Calculated properties

compound & symmetry & system & functional & energy of substitution [eV] \\
\hline
LaSe2 & P21/c & Te substituting for Se (next to 1 Se), 1 in 16 & PBEsol & 0.52 \\